{"formula": "ordered Ba0.5Sr0.5TiO3", "sg": "Fm-3m, #225", "xc": "rigid-ion Morse (force field)", "G_H [GPa]": 91.67, "VRH Young's modulus [GPa]": 232.1, "single-crystal elastic constant C11 [GPa]": 239.3, "single-crystal elastic constant C12 [GPa]": 128.3, "single-crystal elastic constant C44 [GPa]": 128.3, "Poisson's ratio (Hill)": 0.266}
{"formula": "indium scandium aluminum nitride (InScAlN3)", "sg": "P3m1, #156", "xc": "PET-OMat-S (machine-learned potential)", "G_H [GPa]": 60.27, "VRH Young's modulus [GPa]": 158.4, "single-crystal elastic constant C11 [GPa]": 229.6, "single-crystal elastic constant C12 [GPa]": 105.1, "single-crystal elastic constant C13 [GPa]": 100.7, "single-crystal elastic constant C33 [GPa]": 210.6}
{"formula": "AlGa6P2As5", "sg": "Cm, #8", "xc": "SevenNet-l3i5 (machine-learned potential)", "G_H [GPa]": 32.89, "VRH Young's modulus [GPa]": 84.37, "Poisson's ratio (Hill)": 0.282, "empirical Vickers hardness estimate [GPa]": 4.967, "longitudinal sound speed in the polycrystalline material [km s⁻¹]": 4.862, "transverse acoustic velocity v_T in polycrystalline form [km s⁻¹]": 2.677}
{"formula": "Al7N2P3As2", "sg": "Imm2, #44", "xc": "PET-OMat-S (machine-learned potential)", "G_H [GPa]": 51.61, "VRH Young's modulus [GPa]": 130.8, "Poisson's ratio (Hill)": 0.267, "empirical Vickers hardness estimate [GPa]": 7.793, "longitudinal sound speed in the polycrystalline material [km s⁻¹]": 7.309, "transverse acoustic velocity v_T in polycrystalline form [km s⁻¹]": 4.120}
{"formula": "BaNa2NBr", "sg": "P4/mmm, #123", "xc": "PET-OMat-S (machine-learned potential)", "G_H [GPa]": 19.33, "VRH Young's modulus [GPa]": 47.13, "single-crystal elastic constant C11 [GPa]": 53.71, "single-crystal elastic constant C12 [GPa]": 19.56, "single-crystal elastic constant C13 [GPa]": 12.40, "single-crystal elastic constant C33 [GPa]": 55.43}
{"formula": "calcium zirconium tin oxide (Ca2ZrSnO6)", "sg": "P4/mmm, #123", "xc": "PBEsol", "G_H [GPa]": 86.46, "VRH Young's modulus [GPa]": 220.8, "single-crystal elastic constant C11 [GPa]": 276.5, "single-crystal elastic constant C12 [GPa]": 144.1, "single-crystal elastic constant C13 [GPa]": 78.16}
{"formula": "aluminum nitride (AlN)", "xc": "PET-MAD-S 1.6 (machine-learned potential)", "G_H [GPa]": 126.5, "VRH Young's modulus [GPa]": 311.4, "single-crystal elastic constant C11 [GPa]": 378.6, "single-crystal elastic constant C12 [GPa]": 118.0, "single-crystal elastic constant C13 [GPa]": 96.51, "single-crystal elastic constant C33 [GPa]": 357.9, "experimental value": "shear modulus = 131 GPa, Young's modulus = 350 GPa (hexagonal, ceramic), C11 = 410 GPa, C12 = 140 GPa (wurtzite, 300 K), C13 = 98.9 GPa (single crystal, ultrasonic pulse-echo), C33 = 395 GPa (wurtzite)"}
{"formula": "NbNiAl2", "sg": "I-4m2", "xc": "MACE-MPA-0 (machine-learned potential)", "G_H [GPa]": 34.69, "VRH Young's modulus [GPa]": 96.50, "single-crystal elastic constant C11 [GPa]": 186.2, "single-crystal elastic constant C12 [GPa]": 181.4, "single-crystal elastic constant C13 [GPa]": 104.7, "single-crystal elastic constant C33 [GPa]": 190.8}
{"formula": "indium copper oxide (InCu3O2)", "sg": "R-3m, #166", "xc": "SevenNet-0 (machine-learned potential)", "remark": "doubtful: it relaxed to a cell whose proportions differ from the given one's by over 8%", "G_H [GPa]": 14.80, "VRH Young's modulus [GPa]": 41.70, "single-crystal elastic constant C11 [GPa]": 100.7, "single-crystal elastic constant C12 [GPa]": 57.68, "single-crystal elastic constant C13 [GPa]": 61.29, "single-crystal elastic constant C33 [GPa]": 132.1}
{"formula": "cubic GeSe", "xc": "LDA", "G_H [GPa]": 50.24, "VRH Young's modulus [GPa]": 121.7, "single-crystal elastic constant C11 [GPa]": 196.6, "single-crystal elastic constant C12 [GPa]": 7.10, "single-crystal elastic constant C44 [GPa]": 31.91, "Poisson's ratio (Hill)": 0.211}
{"formula": "Fe-Ni-Cd-Zn compound FeNiCdZn", "sg": "Pmm2, #25", "xc": "MACE-MPA-0 (machine-learned potential)", "G_H [GPa]": 33.97, "VRH Young's modulus [GPa]": 91.91, "Poisson's ratio (Hill)": 0.353, "longitudinal sound speed in the polycrystalline material [km s⁻¹]": 4.225, "transverse acoustic velocity v_T in polycrystalline form [km s⁻¹]": 2.016, "elastic Debye temperature θ_D [K]": 276.7}
{"formula": "ordered Sn1.25Si0.75C", "sg": "Pm, #6", "xc": "PET-OMat-S (machine-learned potential)", "G_H [GPa]": 51.85, "VRH Young's modulus [GPa]": 129.5}
{"formula": "titanium aluminum oxide (TiAlO3)", "sg": "R3c, #161", "xc": "PET-OMat-S (machine-learned potential)", "G_H [GPa]": 88.03, "VRH Young's modulus [GPa]": 229.1, "single-crystal elastic constant C11 [GPa]": 349.1, "single-crystal elastic constant C12 [GPa]": 171.6, "single-crystal elastic constant C13 [GPa]": 109.7, "single-crystal elastic constant C33 [GPa]": 276.8}
{"formula": "Ga7N3As3Sb", "sg": "R3m, #160", "xc": "MACE-MPA-0 (machine-learned potential)", "G_H [GPa]": 23.46, "VRH Young's modulus [GPa]": 63.09, "single-crystal elastic constant C11 [GPa]": 89.70, "single-crystal elastic constant C12 [GPa]": 44.96, "single-crystal elastic constant C13 [GPa]": 57.14, "single-crystal elastic constant C33 [GPa]": 125.4}
{"formula": "Sc2GaAlO6", "sg": "Cm", "xc": "MACE-MPA-0 (machine-learned potential)", "G_H [GPa]": 74.50, "VRH Young's modulus [GPa]": 192.8}
{"formula": "manganese chromium germanide (MnCrGe2)", "sg": "Fm-3m, #225", "xc": "LDA", "remark": "doubtful", "G_H [GPa]": 32.52, "VRH Young's modulus [GPa]": 92.30, "Poisson's ratio (Hill)": 0.419, "longitudinal sound speed in the polycrystalline material [km s⁻¹]": 5.228, "transverse acoustic velocity v_T in polycrystalline form [km s⁻¹]": 1.949, "elastic Debye temperature θ_D [K]": 285.8}
{"formula": "ordered Hf0.5Zr0.5Si0.5Ge0.5O4", "sg": "I-4m2, #119", "xc": "SevenNet-0 (machine-learned potential)", "G_H [GPa]": 85.73, "VRH Young's modulus [GPa]": 225.0, "single-crystal elastic constant C11 [GPa]": 356.5, "single-crystal elastic constant C12 [GPa]": 78.79, "single-crystal elastic constant C13 [GPa]": 131.8, "single-crystal elastic constant C33 [GPa]": 419.9}
{"formula": "MnZnSeTe", "sg": "R-3m, #166", "xc": "PET-OMat-S (machine-learned potential)", "G_H [GPa]": 24.82, "VRH Young's modulus [GPa]": 64.86, "single-crystal elastic constant C11 [GPa]": 85.72, "single-crystal elastic constant C12 [GPa]": 33.45, "single-crystal elastic constant C13 [GPa]": 42.58, "single-crystal elastic constant C33 [GPa]": 96.88}
{"formula": "yttrium scandium indium nitride (YSc2InN4)", "sg": "I4/mmm, #139", "xc": "r2SCAN+D3(BJ)", "G_H [GPa]": 130.0, "VRH Young's modulus [GPa]": 319.4, "single-crystal elastic constant C11 [GPa]": 352.7, "single-crystal elastic constant C12 [GPa]": 103.9, "single-crystal elastic constant C13 [GPa]": 123.8}
{"formula": "Mg-Mn compound Mg7Mn", "sg": "Fm-3m, #225", "case": "keeping the Mg7Ti lattice", "xc": "MACE-MPA-0 (machine-learned potential)", "G_H [GPa]": 18.36, "VRH Young's modulus [GPa]": 47.64, "single-crystal elastic constant C11 [GPa]": 50.66, "single-crystal elastic constant C12 [GPa]": 33.50, "single-crystal elastic constant C44 [GPa]": 30.37, "Poisson's ratio (Hill)": 0.298}
{"formula": "indium gallium aluminum nitride (In3GaAl2N6)", "sg": "P3m1, #156", "xc": "PET-OMat-S (machine-learned potential)", "G_H [GPa]": 71.98, "VRH Young's modulus [GPa]": 185.2, "single-crystal elastic constant C11 [GPa]": 242.7, "single-crystal elastic constant C12 [GPa]": 93.25, "single-crystal elastic constant C13 [GPa]": 85.82, "single-crystal elastic constant C33 [GPa]": 285.8}
{"formula": "indium gallium arsenide (In2GaAs3)", "sg": "I-4m2, #119", "xc": "PBEsol", "remark": "doubtful", "G_H [GPa]": 29.30, "VRH Young's modulus [GPa]": 75.47, "single-crystal elastic constant C11 [GPa]": 101.9, "single-crystal elastic constant C12 [GPa]": 29.21, "single-crystal elastic constant C13 [GPa]": 45.86, "single-crystal elastic constant C33 [GPa]": 87.85}
{"formula": "HfSiC2", "sg": "P63mc", "xc": "PET-MAD-S 1.6 (machine-learned potential)", "G_H [GPa]": 70.92, "VRH Young's modulus [GPa]": 185.5, "single-crystal elastic constant C11 [GPa]": 280.3, "single-crystal elastic constant C12 [GPa]": 95.56, "single-crystal elastic constant C13 [GPa]": 89.85, "single-crystal elastic constant C33 [GPa]": 343.8}
{"formula": "scandium gallium aluminum nitride (ScGaAlN3)", "sg": "P3m1, #156", "xc": "PET-MAD-S 1.6 (machine-learned potential)", "G_H [GPa]": 148.3, "VRH Young's modulus [GPa]": 368.2, "single-crystal elastic constant C11 [GPa]": 484.6, "single-crystal elastic constant C12 [GPa]": 141.6, "single-crystal elastic constant C13 [GPa]": 86.64, "single-crystal elastic constant C33 [GPa]": 534.1}
{"formula": "hafnium zirconium aluminum carbide (HfZrAl3C4)", "sg": "P-6m2, #187", "xc": "PET-OMat-S (machine-learned potential)", "G_H [GPa]": 145.5, "VRH Young's modulus [GPa]": 347.1, "single-crystal elastic constant C11 [GPa]": 390.2, "single-crystal elastic constant C12 [GPa]": 116.4, "single-crystal elastic constant C13 [GPa]": 87.96, "single-crystal elastic constant C33 [GPa]": 339.3}
{"formula": "Re3P2S3", "sg": "P-62m, #189", "xc": "PET-OMAD-S (machine-learned potential)", "G_H [GPa]": 68.09, "VRH Young's modulus [GPa]": 182.4, "single-crystal elastic constant C11 [GPa]": 327.4, "single-crystal elastic constant C12 [GPa]": 194.6, "single-crystal elastic constant C13 [GPa]": 120.2, "single-crystal elastic constant C33 [GPa]": 233.3}
{"formula": "zirconium tantalum silicide (ZrTaSi2)", "sg": "P4/mmm, #123", "xc": "MACE-MPA-0 (machine-learned potential)", "G_H [GPa]": 75.10, "VRH Young's modulus [GPa]": 188.9, "single-crystal elastic constant C11 [GPa]": 230.5, "single-crystal elastic constant C12 [GPa]": 148.5, "single-crystal elastic constant C13 [GPa]": 10.70, "single-crystal elastic constant C33 [GPa]": 368.2}
{"formula": "B1 BaSe", "xc": "LDA", "G_H [GPa]": 24.31, "VRH Young's modulus [GPa]": 61.69, "single-crystal elastic constant C11 [GPa]": 105.2, "single-crystal elastic constant C12 [GPa]": 14.18, "single-crystal elastic constant C44 [GPa]": 15.54}
{"formula": "NiZnTi2O6", "sg": "R3", "xc": "rigid-ion Morse (force field)", "G_H [GPa]": 78.53, "VRH Young's modulus [GPa]": 204.2, "single-crystal elastic constant C11 [GPa]": 334.0, "single-crystal elastic constant C12 [GPa]": 132.6, "single-crystal elastic constant C13 [GPa]": 83.47, "single-crystal elastic constant C33 [GPa]": 282.9}
{"formula": "MoHfCO", "sg": "P3m1, #156", "xc": "PET-OMAD-S (machine-learned potential)", "G_H [GPa]": 89.53, "VRH Young's modulus [GPa]": 239.0, "single-crystal elastic constant C11 [GPa]": 406.4, "single-crystal elastic constant C12 [GPa]": 119.4, "single-crystal elastic constant C13 [GPa]": 163.6, "single-crystal elastic constant C33 [GPa]": 478.6}
{"formula": "AlCr6SiC4", "sg": "P-6m2, #187", "xc": "PET-OMat-S (machine-learned potential)", "G_H [GPa]": 117.2, "VRH Young's modulus [GPa]": 294.1, "single-crystal elastic constant C11 [GPa]": 344.7, "single-crystal elastic constant C12 [GPa]": 100.9, "single-crystal elastic constant C13 [GPa]": 136.9, "single-crystal elastic constant C33 [GPa]": 364.5}
{"formula": "Ru-Cu-Al compound Ru3Cu3Al2", "sg": "R-3m, #166", "xc": "SevenNet-l3i5 (machine-learned potential)", "G_H [GPa]": 27.77, "VRH Young's modulus [GPa]": 78.84, "single-crystal elastic constant C11 [GPa]": 257.4, "single-crystal elastic constant C12 [GPa]": 140.7, "single-crystal elastic constant C13 [GPa]": 102.1, "single-crystal elastic constant C33 [GPa]": 266.5}